Computed values

[PBEsol ΔSCF on r2SCAN geometries] monoclinic Ga2O3, P replacing O, charge -1, on the O site with 3 Ga at 1.84 to 1.94 Å, atom: Ga with 3 O at 1.85 to 1.88 Å and 1 P at 2.19 Å, 2.2 Å from the defect (remark: such values missed their lab check, which had only other elements): ΔEB(Ga 2p) relative to the same site in the perfect lattice = -0.70 eV, Ga 2p binding energy minus its site-averaged value in the defect-free lattice = -0.63 eV
[LAK ΔSCF on r2SCAN geometries] a-InGaZnO4 model prepared by cooling at 3 K/ps, Ga atom (with a share of the trapped electrons; neighbours O at 1.84, 1.93 and 2.00 Å; nearest metal Zn at 2.55 Å; 1.54 Å from the defect) at an O vacancy (charge 0; the missing O was bonded to 2 Ga and 2 Zn; nearest metals Ga at 1.5 Å, Zn at 1.8 Å, Zn at 1.9 Å, Ga at 2.4 Å and Zn at 3.5 Å) (remark: not checked against measurements; a learned potential made the glass): Ga 2p chemical shift in binding energy, referenced to the average of all Ga sites in the defect-free film = -0.31 eV
[LAK ΔSCF on r2SCAN geometries] amorphous mixed oxide of indium, gallium and zinc in the atomic proportions 2:1:2, Ga atom (with a share of the trapped electrons; neighbours O at 1.91, 1.99 and 2.05 Å; nearest metal In at 3.09 Å; 1.56 Å from the defect) at an O vacancy holding one H (charge -1; as H on metal; the missing O was bonded to 3 In and 1 Ga; nearest metals Ga at 1.6 Å, In at 2.2 Å, In at 2.4 Å, In at 2.5 Å and Ga at 3.4 Å) (remark: not checked against measurements; a learned potential made the glass; the structure isn't a minimum in HSE06; it may ionize in a larger cell; metals trap two of the electrons, and in HSE06 such forms are almost never as stable as charge +1; without the cell's charged background, about 0.2 eV higher per unit of positive charge): Ga 2p chemical shift in binding energy, referenced to the average of all Ga sites in the defect-free film = -0.63 eV
[LAK ΔSCF on r2SCAN geometries] amorphous mixed oxide of indium, gallium and zinc in the atomic proportions 1:1:2, Ga atom (with a share of the trapped electrons; neighbours O at 1.90, 1.93 and 2.06 Å; nearest metal Zn at 2.67 Å; 3.5 Å from the defect) at an O vacancy holding one H (charge -1; as H on metal; the missing O was bonded to 2 Ga and 1 Zn; nearest metals Ga at 1.6 Å, Zn at 2.0 Å, In at 3.0 Å, Zn at 3.2 Å and Zn at 3.4 Å) (remark: not checked against measurements; a learned potential made the glass; it may ionize in a larger cell; metals trap two of the electrons, and in HSE06 such forms are almost never as stable as charge +1; includes a lasting rearrangement of the glass; without the cell's charged background, about 0.2 eV higher per unit of positive charge): Ga 2p chemical shift in binding energy, referenced to the average of all Ga sites in the defect-free film = -1.07 eV
[HSE06 ΔSCF on r2SCAN geometries] amorphous mixed oxide of indium, gallium and zinc in the atomic proportions 1:2:1, Ga atom (with a share of the trapped electrons; neighbours O at 1.90, 1.99, 2.00 and 2.20 Å; nearest metal Zn at 2.45 Å; 2.6 Å from the defect) at interstitial H (charge -1; as a hydroxyl; nearest metals Ga at 2.5 Å, Ga at 2.6 Å, Ga at 2.6 Å, Ga at 2.6 Å and In at 2.6 Å) (remark: not checked against measurements; a learned potential made the glass; metals trap two of the electrons, and in HSE06 such forms are almost never as stable as charge +1; without the cell's charged background, about 0.2 eV higher per unit of positive charge): Ga 2p chemical shift in binding energy, referenced to the average of all Ga sites in the defect-free film = -0.95 eV
[r2SCAN ΔSCF] amorphous InGaO_x (In/Ga = 1/1), Ga atom (neighbours O at 1.82, 1.89 and 1.93 Å; H at 1.56 Å; nearest metal Ga at 2.88 Å; 1.56 Å from the defect) at an O vacancy holding one H (charge +1; as H on metal; the missing O was bonded to 2 In and 2 Ga; nearest metals In at 2.2 Å, Ga at 2.4 Å, Ga at 2.4 Å, In at 2.8 Å and Ga at 3.4 Å) (remark: not checked against measurements; a learned potential made the glass; without the cell's charged background, about 0.2 eV higher per unit of positive charge): Ga 2p chemical shift in binding energy, referenced to the average of all Ga sites in the defect-free film = -0.14 eV
[HSE06 ΔSCF on r2SCAN geometries] wurtzite GaN, P replacing Ga, charge +2, atom: Ga with 4 N at 1.92 to 2.07 Å, 3.2 Å from the defect (remark: such values missed their lab check, which had only other elements): EB(Ga 2p) − EB(Ga 2p, perfect crystal) = 1.03 eV
[LAK ΔSCF on r2SCAN geometries] amorphous mixed oxide of indium, gallium and zinc in the atomic proportions 3:1:2, Ga atom (with a share of the trapped electrons; neighbours O at 1.85, 1.88 and 1.90 Å; nearest metal In at 2.55 Å; 1.7 Å from the defect) at an O vacancy (charge 0; the missing O was bonded to 1 In, 1 Ga and 2 Zn; nearest metals Ga at 1.7 Å, In at 1.9 Å, Zn at 2.4 Å, Zn at 2.9 Å and Zn at 2.9 Å) (remark: not checked against measurements; a learned potential made the glass; includes a lasting rearrangement of the glass): Ga 2p chemical shift in binding energy, referenced to the average of all Ga sites in the defect-free film = -0.25 eV
[r2SCAN ΔSCF] amorphous mixed oxide of indium, gallium and zinc in the atomic proportions 1:4:1, Ga atom (with a share of the trapped electrons; neighbours O at 1.82, 1.88 and 1.91 Å; nearest metal Ga at 2.63 Å; 1.57 Å from the defect) at an O vacancy (charge 0; the missing O was bonded to 1 In and 2 Ga; nearest metals Ga at 1.6 Å, Ga at 1.7 Å, In at 2.0 Å, Ga at 3.0 Å and Ga at 3.3 Å) (remark: not checked against measurements; a learned potential made the glass): Ga 2p chemical shift in binding energy, referenced to the average of all Ga sites in the defect-free film = -0.12 eV
[LAK ΔSCF on r2SCAN geometries] amorphous In-Ga oxide (In:Ga = 1:2), Ga atom (with a share of the trapped electrons; neighbours O at 1.87, 1.90 and 1.97 Å; nearest metal In at 2.75 Å; 1.62 Å from the defect) at an O vacancy (charge 0; the missing O was bonded to 2 In and 1 Ga; nearest metals Ga at 1.6 Å, In at 1.9 Å, In at 2.4 Å, Ga at 3.0 Å and Ga at 3.4 Å) (remark: not checked against measurements; a learned potential made the glass): Ga 2p chemical shift in binding energy, referenced to the average of all Ga sites in the defect-free film = -0.42 eV
[LAK ΔSCF on r2SCAN geometries] amorphous InGaO_x (In/Ga = 1/5), Ga atom (neighbours O at 1.89, 1.90, 1.96, 1.97 and 2.05 Å; nearest metal Ga at 2.89 Å), non-defective cell, melt-quench realization 1 (remark: not checked against measurements; a learned potential made the glass): Ga 2p chemical shift in binding energy, referenced to the average of all Ga sites in the defect-free film = -0.04 eV
[LAK ΔSCF on r2SCAN geometries] amorphous mixed oxide of indium, gallium and zinc in the atomic proportions 2:3:1, Ga atom (neighbours O at 1.84, 1.86, 1.89 and 1.95 Å; nearest metal Zn at 2.83 Å), non-defective cell, melt-quench realization 2 (remark: not checked against measurements; a learned potential made the glass): Ga 2p chemical shift in binding energy, referenced to the average of all Ga sites in the defect-free film = 0.48 eV
[HSE06 ΔSCF on r2SCAN geometries] amorphous GaZnO_x (Ga/Zn = 5/1), Ga atom (neighbours O at 1.85, 1.86 and 1.88 Å; H at 1.69 and 1.76 Å; nearest metal Ga at 2.86 Å; 1.64 Å from the defect) at an O vacancy holding two H (charge 0; as two H on metals; the missing O was bonded to 3 Ga; nearest metals Ga at 1.6 Å, Ga at 2.0 Å, Ga at 2.1 Å, Ga at 3.5 Å and Ga at 3.5 Å) (remark: not checked against measurements; a learned potential made the glass): Ga 2p chemical shift in binding energy, referenced to the average of all Ga sites in the defect-free film = 0.20 eV
[HSE06 ΔSCF on r2SCAN geometries] amorphous GaZnO_x (Ga/Zn = 1/1), Ga atom (with a share of the trapped electrons; neighbours O at 1.82, 1.92 and 1.96 Å; nearest metal Zn at 2.43 Å; 1.38 Å from the defect) at an O vacancy (charge 0; the missing O was bonded to 2 Ga and 1 Zn; nearest metals Ga at 1.4 Å, Zn at 1.8 Å, Ga at 2.1 Å, Ga at 3.3 Å and Zn at 3.3 Å) (remark: not checked against measurements; a learned potential made the glass): Ga 2p chemical shift in binding energy, referenced to the average of all Ga sites in the defect-free film = -0.41 eV
[LAK ΔSCF on r2SCAN geometries] amorphous mixed oxide of indium, gallium and zinc in the atomic proportions 10:1:1, Ga atom (with a share of the trapped electrons; neighbours O at 1.82, 1.89 and 1.89 Å; nearest metal In at 3.05 Å; 1.81 Å from the defect) at an O vacancy (charge 0; the missing O was bonded to 2 In and 1 Ga; nearest metals Ga at 1.8 Å, In at 2.1 Å, In at 2.6 Å, In at 3.1 Å and In at 3.2 Å) (remark: not checked against measurements; a learned potential made the glass; it may ionize in a larger cell): Ga 2p chemical shift in binding energy, referenced to the average of all Ga sites in the defect-free film = -0.85 eV
[r2SCAN ΔSCF on HSE06 geometries] β-phase Ga2O3(-201) with an amorphous Al2O3 overlayer, Ga atom (bonded to 3 O at 1.78 to 1.81 Å and 1 F at 1.95 Å; bonded to the added F; 0.5 Å into the β-Ga2O3 from the interface) at an O vacancy with added F (charge +1; 1.1 Å into the β-Ga2O3 from the interface) in a stack (remark: atoms' shifts narrowly missed their lab check; one small model of the interface; the glass has partly ordered): core-level Ga 2p binding-energy shift (relative to the mean line inside the β-Ga2O3 without the defect) = 0.93 eV